First-principles data

PBEsol on rescaled r2SCAN geometries run on Au (Fm-3m, cubic), freestanding 0.57-nm-diameter nanowire oriented along the [100] direction, 6 atoms per repeat (remark: not checked against measurements; partly reconstructed from the ideal cut) finished: E − E_bulk per atom at 0 K = 1.020 eV per atom, effective surface energy γ_eff at 0 K (excess energy per nominal area) = 1.35 J/m²
PBEsol on rescaled r2SCAN geometries run on PtAl (P213), free-standing 0.42 nm diameter [111] nanowire, 8 atoms per repeat, as Al4Pt4 (remark: not checked against measurements; partly reconstructed from the ideal cut) finished: E − E_bulk per atom at 0 K = 1.894 eV per atom, effective surface energy γ_eff at 0 K (excess energy per nominal area) = 2.20 J/m²
RPBE on rescaled r2SCAN geometries run on Cu (Fm-3m, cubic), free-standing (111) slab, 2.27 nm thick,, 11 atomic layers (remark: not checked against measurements) finished: E − E_bulk per atom at 0 K = 0.072 eV per atom, effective surface energy γ_eff at 0 K (excess energy per nominal area) = 1.09 J/m²
PBEsol on rescaled r2SCAN geometries run on Al (Fm-3m, cubic), free-standing (111) slab, 2.99 nm thick,, 13 atomic layers (remark: not checked against measurements) finished: E − E_bulk per atom at 0 K = 0.064 eV per atom, effective surface energy γ_eff at 0 K (excess energy per nominal area) = 0.96 J/m²
DFT-r2SCAN run on TaN (P-6m2, hexagonal), free-standing (0001) slab, 2.16 nm thick,, 15 atomic layers, both faces Ta-terminated (remark: not checked against measurements; magnetic here, unlike the bulk, perhaps spuriously) finished: excess energy with respect to bulk at 0 K with metallic tantalum as the reference for surplus atoms = 0.208 eV per atom, excess energy normalised by nominal surface area (T = 0 K, extra atoms referred to tantalum metal) = 3.34 J/m²
RPBE on rescaled r2SCAN geometries run on CoSi2 (Fm-3m, cubic), freestanding 1.32-nm-diameter nanowire oriented along the [110] direction, 41 atoms per repeat, as Co14Si27 (remark: not checked against measurements) finished: excess energy with respect to bulk at 0 K with metallic cobalt as the reference for surplus atoms = 0.381 eV per atom, excess energy normalised by nominal surface area (T = 0 K, extra atoms referred to cobalt metal) = 1.57 J/m²
RPBE on rescaled r2SCAN geometries run on Os (P6_3/mmc, hexagonal), free-standing (0001) slab, 1.73 nm thick,, 8 atomic layers (remark: not checked against measurements) finished: E − E_bulk per atom at 0 K = 0.287 eV per atom, effective surface energy γ_eff at 0 K (excess energy per nominal area) = 2.78 J/m²
PBEsol on rescaled r2SCAN geometries run on TaAs (I4_1md, tetragonal), free-standing (100) slab, 1.72 nm thick,, 10 atomic layers (remark: not checked against measurements) finished: E − E_bulk per atom at 0 K = 0.319 eV per atom, effective surface energy γ_eff at 0 K (excess energy per nominal area) = 2.57 J/m²
RPBE on rescaled r2SCAN geometries run on CoSi (P2_13, cubic), free-standing (100) slab, 0.44 nm thick,, 8 atomic layers, both faces Co/Si-terminated and cut 1.32 Å above the next Co/Si layer (remark: not checked against measurements) finished: E − E_bulk per atom at 0 K = 0.697 eV per atom, effective surface energy γ_eff at 0 K (excess energy per nominal area) = 2.25 J/m²
PBEsol on rescaled r2SCAN geometries run on RhAl (Pm-3m), free-standing 1.47 nm thick (110) film, 7 atomic layers (remark: not checked against measurements) finished: E − E_bulk per atom at 0 K = 0.226 eV per atom, effective surface energy γ_eff at 0 K (excess energy per nominal area) = 2.03 J/m²
RPBE on rescaled r2SCAN geometries run on Al3Ti (I4/mmm, tetragonal), free-standing (001) slab, 1.07 nm thick,, D022 structure, 5 atomic layers, both faces Al-terminated (remark: not checked against measurements) finished: excess energy with respect to bulk at 0 K with metallic aluminum as the reference for surplus atoms = 0.218 eV per atom, excess energy normalised by nominal surface area (T = 0 K, extra atoms referred to aluminum metal) = 1.17 J/m²
DFT-r2SCAN run on Mo2N (I41/amd), free-standing 0.46 nm diameter [100] nanowire, 6 atoms per repeat, as Mo4N2 (remark: not checked against measurements; magnetic here, unlike the bulk, perhaps spuriously) finished: E − E_bulk per atom at 0 K = 1.531 eV per atom, effective surface energy γ_eff at 0 K (excess energy per nominal area) = 2.38 J/m²